According to r2SCAN meta-GGA, Ta4GeC2As (P-6m2, hexagonal) has a number of electrons in occupied 2p states per C atom of 3.3, a normalized first moment of the occupied C 2p projected density of states about EF of -5.26 eV, a number of electrons in occupied 4s states per As atom of 1.5, a normalized first moment of the occupied As 4s projected density of states about EF of -12.41 eV, a number of electrons in occupied 4p states per As atom of 3.7 and a normalized first moment of the occupied As 4p projected density of states about EF of -4.49 eV. At the r2SCAN meta-GGA level, Co4RhIr3 (C2/m, monoclinic) shows a number of electrons in occupied 3d states per Co atom of 7.7, a normalized first moment of the occupied Co 3d projected density of states about EF of -2.81 eV, a number of electrons in occupied 4d states per Rh atom of 8.2, a normalized first moment of the occupied Rh 4d projected density of states about EF of -3.47 eV, a number of electrons in occupied 5d states per Ir atom of 8.0 and a normalized first moment of the occupied Ir 5d projected density of states about EF of -3.61 eV. According to r2SCAN meta-GGA, LaFeCo3B (P6/mmm) has a number of electrons in occupied 3d states per Co atom of 7.8, a normalized first moment of the occupied Co 3d projected density of states about EF of -1.93 eV, a number of electrons in occupied 2p states per B atom of 2.7 and a normalized first moment of the occupied B 2p projected density of states about EF of -3.87 eV. At the r²SCAN+rVV10 level, Ag2CuAlTe4 (I-4, tetragonal) shows a number of electrons in occupied 4d states per Ag atom of 9.8, a normalized first moment of the occupied Ag 4d projected density of states about EF of -4.14 eV, a number of electrons in occupied 3d states per Cu atom of 9.7, a normalized first moment of the occupied Cu 3d projected density of states about EF of -2.57 eV, a number of electrons in occupied 3p states per Al atom of 1.9 and a number of electrons in occupied 5s states per Te atom of 1.8. At the r²SCAN+rVV10 level, Ag2Sn3Te4 (C2/m) shows a number of electrons in occupied 4d states per Ag atom of 9.9, a VBM-referenced center of mass of the occupied Ag 4d partial DOS of -4.53 eV, a number of electrons in occupied 5s states per Sn atom of 1.9, a VBM-referenced center of mass of the occupied Sn 5s partial DOS of -6.30 eV, a number of electrons in occupied 5p states per Sn atom of 1.9 and a number of electrons in occupied 5s states per Te atom of 1.8. According to r2SCAN meta-GGA, NaLiSnF6 (P-31c) has a number of electrons in occupied 5s states per Sn atom of 0.5, a VBM-referenced center of mass of the occupied Sn 5s partial DOS of -4.79 eV, a number of electrons in occupied 5p states per Sn atom of 0.7, a VBM-referenced center of mass of the occupied Sn 5p partial DOS of -2.56 eV, a number of electrons in occupied 2p states per F atom of 5.7 and a VBM-referenced center of mass of the occupied F 2p partial DOS of -1.01 eV. According to r2SCAN meta-GGA, TaNbCr4 (F-43m, cubic) has a number of electrons in occupied 5d states per Ta atom of 3.9, a normalized first moment of the occupied Ta 5d projected density of states about EF of -2.44 eV, a number of electrons in occupied 4d states per Nb atom of 4.2, a normalized first moment of the occupied Nb 4d projected density of states about EF of -2.47 eV, a number of electrons in occupied 3d states per Cr atom of 5.2 and a normalized first moment of the occupied Cr 3d projected density of states about EF of -2.18 eV. At the r2SCAN meta-GGA level, BaCu4Zn9 (I4/mcm) shows a number of electrons in occupied 5p states per Ba atom of 6.0, a normalized first moment of the occupied Ba 5p projected density of states about EF of -13.31 eV, a number of electrons in occupied 3d states per Cu atom of 9.8, a normalized first moment of the occupied Cu 3d projected density of states about EF of -3.14 eV, a number of electrons in occupied 3d states per Zn atom of 10 and a normalized first moment of the occupied Zn 3d projected density of states about EF of -7.49 eV. At the r2SCAN meta-GGA level, Ca11GaP9 (Iba2) shows a number of electrons in occupied 4s states per Ga atom of 1.1, a VBM-referenced center of mass of the occupied Ga 4s partial DOS of -7.27 eV, a number of electrons in occupied 4p states per Ga atom of 2.1, a number of electrons in occupied 3p states per P atom of 4.7 and a VBM-referenced center of mass of the occupied P 3p partial DOS of -1.70 eV. According to r²SCAN+rVV10, Pd5RhTe12 (C2/m, monoclinic) has a number of electrons in occupied 4d states per Pd atom of 9.1, a normalized first moment of the occupied Pd 4d projected density of states about EF of -3.96 eV, a number of electrons in occupied 4d states per Rh atom of 8.3, a normalized first moment of the occupied Rh 4d projected density of states about EF of -2.77 eV, a number of electrons in occupied 5s states per Te atom of 1.9 and a normalized first moment of the occupied Te 5s projected density of states about EF of -11.62 eV. According to r2SCAN meta-GGA, Ni2TaGa (P63/mmc, hexagonal) has a number of electrons in occupied 3d states per Ni atom of 8.8, a normalized first moment of the occupied Ni 3d projected density of states about EF of -2.63 eV, a number of electrons in occupied 5d states per Ta atom of 4.0, a normalized first moment of the occupied Ta 5d projected density of states about EF of -2.98 eV, a number of electrons in occupied 4s states per Ga atom of 1.2 and a normalized first moment of the occupied Ga 4s projected density of states about EF of -7.79 eV. According to r2SCAN meta-GGA, Nb2Co7 (Fmmm, orthorhombic) has a number of electrons in occupied 4d states per Nb atom of 4.4, a normalized first moment of the occupied Nb 4d projected density of states about EF of -2.86 eV, a number of electrons in occupied 3d states per Co atom of 7.8 and a normalized first moment of the occupied Co 3d projected density of states about EF of -2.73 eV. According to r2SCAN meta-GGA, VPd6Au (P4/mmm, tetragonal) has a number of electrons in occupied 3d states per V atom of 3.6, a normalized first moment of the occupied V 3d projected density of states about EF of -2.16 eV, a number of electrons in occupied 4d states per Pd atom of 9.3, a normalized first moment of the occupied Pd 4d projected density of states about EF of -2.74 eV, a number of electrons in occupied 5d states per Au atom of 9.7 and a normalized first moment of the occupied Au 5d projected density of states about EF of -4.04 eV. At the r²SCAN+rVV10 level, BaGa2Bi2 (I4/mmm, tetragonal) shows a number of electrons in occupied 5p states per Ba atom of 6.0, a normalized first moment of the occupied Ba 5p projected density of states about EF of -14.35 eV, a number of electrons in occupied 4s states per Ga atom of 1.3, a normalized first moment of the occupied Ga 4s projected density of states about EF of -6.33 eV, a number of electrons in occupied 4p states per Ga atom of 2.1 and a number of electrons in occupied 6s states per Bi atom of 1.7. At the r2SCAN meta-GGA level, Rh (P63/mmc, hexagonal) shows a number of electrons in occupied 4d states per Rh atom of 8.1 and a normalized first moment of the occupied Rh 4d projected density of states about EF of -3.17 eV. At the r²SCAN+rVV10 level, Ag2IBr (I-42d, tetragonal) shows a number of electrons in occupied 4d states per Ag atom of 9.9, a VBM-referenced center of mass of the occupied Ag 4d partial DOS of -2.79 eV, a number of electrons in occupied 5p states per I atom of 5.5, a VBM-referenced center of mass of the occupied I 5p partial DOS of -2.55 eV, a number of electrons in occupied 4p states per Br atom of 5.6 and a VBM-referenced center of mass of the occupied Br 4p partial DOS of -3.13 eV. According to r2SCAN meta-GGA, Sc5Pt2Ga5 (C2/m, monoclinic) has a number of electrons in occupied 3d states per Sc atom of 1.8, a normalized first moment of the occupied Sc 3d projected density of states about EF of -1.82 eV, a number of electrons in occupied 5d states per Pt atom of 8.9, a normalized first moment of the occupied Pt 5d projected density of states about EF of -3.87 eV, a number of electrons in occupied 4s states per Ga atom of 1.2 and a normalized first moment of the occupied Ga 4s projected density of states about EF of -6.56 eV. At the r²SCAN+rVV10 level, C14H10BrN3O3S (P-1, triclinic) shows a number of electrons in occupied 2p states per C atom of 2.7, a VBM-referenced center of mass of the occupied C 2p partial DOS of -5.27 eV, a number of electrons in occupied 1s states per H atom of 0.6, a VBM-referenced center of mass of the occupied H 1s partial DOS of -6.52 eV, a number of electrons in occupied 2p states per O atom of 4.4 and a VBM-referenced center of mass of the occupied O 2p partial DOS of -3.96 eV. According to r2SCAN meta-GGA, SrAg2BS4 (I-42m, tetragonal) has a number of electrons in occupied 4d states per Ag atom of 9.7, a normalized first moment of the occupied Ag 4d projected density of states about EF of -3.97 eV, a number of electrons in occupied 2p states per B atom of 2.3, a number of electrons in occupied 3p states per S atom of 4.7 and a normalized first moment of the occupied S 3p projected density of states about EF of -3.12 eV. According to r²SCAN+rVV10, Ta2NbS6 (C2/m, monoclinic) has a number of electrons in occupied 5d states per Ta atom of 3.7, a number of electrons in occupied 4d states per Nb atom of 4.1, a number of electrons in occupied 3p states per S atom of 4.4 and a normalized first moment of the occupied S 3p projected density of states about EF of -3.74 eV. According to r2SCAN meta-GGA, La2MgAl2 (Cmmm, orthorhombic) has a number of electrons in occupied 5d states per La atom of 2.5, a normalized first moment of the occupied La 5d projected density of states about EF of -1.29 eV, a number of electrons in occupied 4f states per La atom of 0.1, a normalized first moment of the occupied La 4f projected density of states about EF of -0.92 eV, a number of electrons in occupied 3p states per Al atom of 2.2 and a normalized first moment of the occupied Al 3p projected density of states about EF of -1.83 eV. According to r2SCAN meta-GGA, LaPdIn6 (P4/mmm) has a number of electrons in occupied 5s states per In atom of 1.0, a normalized first moment of the occupied In 5s projected density of states about EF of -6.18 eV, a number of electrons in occupied 5p states per In atom of 2.1 and a normalized first moment of the occupied In 5p projected density of states about EF of -3.37 eV. At the r2SCAN meta-GGA level, HfPdCuZn (F-43m, cubic) shows a number of electrons in occupied 3d states per Zn atom of 10 and a normalized first moment of the occupied Zn 3d projected density of states about EF of -7.26 eV. According to r2SCAN meta-GGA, Pt9CuSn2 (P4/mmm, tetragonal) has a number of electrons in occupied 5p states per Sn atom of 2.5 and a normalized first moment of the occupied Sn 5p projected density of states about EF of -5.23 eV. According to r2SCAN meta-GGA, BaSr2Au9 (R-3m, rhombohedral) has a number of electrons in occupied 5p states per Ba atom of 6.0, a normalized first moment of the occupied Ba 5p projected density of states about EF of -13.93 eV, a number of electrons in occupied 5d states per Au atom of 9.8 and a normalized first moment of the occupied Au 5d projected density of states about EF of -4.57 eV. At the r2SCAN meta-GGA level, Ti3Rh3Ga2 (R3m) shows a number of electrons in occupied 3d states per Ti atom of 2.9, a normalized first moment of the occupied Ti 3d projected density of states about EF of -2.34 eV, a number of electrons in occupied 4d states per Rh atom of 8.3, a normalized first moment of the occupied Rh 4d projected density of states about EF of -3.47 eV, a number of electrons in occupied 4s states per Ga atom of 1.2 and a normalized first moment of the occupied Ga 4s projected density of states about EF of -7.74 eV. At the r2SCAN meta-GGA level, YPt4In4 (P63/mmc, hexagonal) shows a number of electrons in occupied 4d states per Y atom of 2.0, a normalized first moment of the occupied Y 4d projected density of states about EF of -2.90 eV, a number of electrons in occupied 5d states per Pt atom of 9.0, a normalized first moment of the occupied Pt 5d projected density of states about EF of -3.35 eV, a number of electrons in occupied 5s states per In atom of 1.1 and a normalized first moment of the occupied In 5s projected density of states about EF of -6.24 eV. At the r2SCAN meta-GGA level, Ba2RhCu3Sb4 (P-4m2, tetragonal) shows a number of electrons in occupied 5p states per Ba atom of 6.0, a normalized first moment of the occupied Ba 5p projected density of states about EF of -13.58 eV, a number of electrons in occupied 4d states per Rh atom of 8.6, a normalized first moment of the occupied Rh 4d projected density of states about EF of -2.05 eV, a number of electrons in occupied 3d states per Cu atom of 9.8 and a normalized first moment of the occupied Cu 3d projected density of states about EF of -3.15 eV. According to r2SCAN meta-GGA, RhPd3In4 (P4/mmm, tetragonal) has a number of electrons in occupied 4d states per Rh atom of 8.5, a normalized first moment of the occupied Rh 4d projected density of states about EF of -2.49 eV, a number of electrons in occupied 4d states per Pd atom of 9.4, a normalized first moment of the occupied Pd 4d projected density of states about EF of -3.38 eV, a number of electrons in occupied 5s states per In atom of 1.0 and a normalized first moment of the occupied In 5s projected density of states about EF of -6.92 eV. At the r2SCAN meta-GGA level, CuRh2Se4 (C2/m, monoclinic) shows a number of electrons in occupied 3d states per Cu atom of 9.7, a normalized first moment of the occupied Cu 3d projected density of states about EF of -2.55 eV, a number of electrons in occupied 4d states per Rh atom of 8.0, a normalized first moment of the occupied Rh 4d projected density of states about EF of -2.69 eV, a number of electrons in occupied 4p states per Se atom of 4.3 and a normalized first moment of the occupied Se 4p projected density of states about EF of -3.74 eV. According to r²SCAN+rVV10, C17H19NO2 (P-1, triclinic) has a number of electrons in occupied 2p states per N atom of 3.5 and a VBM-referenced center of mass of the occupied N 2p partial DOS of -3.66 eV. According to r2SCAN meta-GGA, ScIrAl5 (P4/mmm) has a number of electrons in occupied 3d states per Sc atom of 2.2, a normalized first moment of the occupied Sc 3d projected density of states about EF of -2.22 eV, a number of electrons in occupied 5d states per Ir atom of 8.2, a normalized first moment of the occupied Ir 5d projected density of states about EF of -3.85 eV, a number of electrons in occupied 3p states per Al atom of 2.1 and a normalized first moment of the occupied Al 3p projected density of states about EF of -3.82 eV.